Computed values

crystal	symmetry	case	theory	average volume per atom [Å³/atom]
KNa2Au3SbP	R3m	+1.6% biaxial strain in the (0001) plane	r²SCAN+rVV10	24.8
Sc2Zn	Cmcm	-	vdW-DF-cx	19.7